First-principles data

Q: What does HSE06 give for PbCdLi2 (F-43m) (r²SCAN geometry) (remark: the lattice has imaginary phonons at 295 K in one or more functionals)?
A: The ρ₀λ product (constant mean free path approximation) is 51.5 ×10⁻¹⁶ Ω m².

Q: What does LAK give for NbSrO3 (Pnma) (r2SCAN-relaxed structure, a < c < b)?
A: The resistivity–mean free path product for transport along a, constant-λ approximation is 14.6 ×10⁻¹⁶ Ω m², the resistivity–mean free path product for transport along b, constant-λ approximation is 14.9 ×10⁻¹⁶ Ω m², the c-axis ρ₀λ figure of merit in the constant-mean-free-path approximation is 14.9 ×10⁻¹⁶ Ω m² and the ρλ product (constant mean free path, from the direction-averaged conductivity) is 14.8 ×10⁻¹⁶ Ω m².